Calculated properties

osmium (Os) (space group P63/mmc, no. 194), H diffusing interstitially, at the highest saddle for diffusion along [001], H next to 3 Os; DFT (r2SCAN); minimum H-Os distance 1.69 Å; H offset from the nearest ideal Os position 1.58 Å; H hop length 2.16 Å